Simulation summary

crystal & symmetry & method & calculated direct gap E_g,dir with spin-orbit coupling included [eV] \\
\hline
C8H24Cl4N2Pb & Cmc21 & r²SCAN+rVV10 & 2.60 \\